Computed values

| Formula | Space group | Functional | Remark | Result |
|---|---|---|---|---|
| indium gallium arsenide In2GaAs3 | I-4m2, tetragonal | DFT (PBEsol) | doubtful | elastic stiffness c44 38.63 GPa; Poisson's ratio from the Hill-averaged bulk and shear moduli 0.293; empirical Vickers hardness estimate 4.299 GPa; longitudinal wave velocity of the polycrystalline aggregate 4.201 km/s; transverse sound velocity vt of the polycrystalline aggregate 2.274 km/s; elastic-constant Debye temperature TD 253.9 K |
| Mo4ZrN5 | Immm | DFT (PBE) | - | theoretical energy gap 0.0 eV |